First-principles data

According to r²SCAN, the hexagonal Be (11-20) surface (P6_3/mmc, No. 194) (stepped cleavage, slab 15.8 Å thick, in-plane lattice vectors of 3.57 and 7.84 Å, top beryllium atom) has a shortest Be-Be interatomic distance of 2.132 angstrom.